Simulation summary

Q: What does r2SCAN meta-GGA give for an In atom (with a share of the trapped electrons; neighbours O at 2.14, 2.19 and 2.25 Å; nearest metal In at 2.97 Å; 1.51 Å from the defect) at an O vacancy (charge 0; the missing O was bonded to 3 In and 1 Ga; nearest metals In at 1.5 Å, In at 2.1 Å, Ga at 2.5 Å, In at 2.8 Å and Ga at 3.5 Å) in amorphous InGaZnO4 (remark: a learned potential made the glass)?
A: The excess s-electron population in the atomic sphere over that of the same atom in the absence of the defect is 0.26.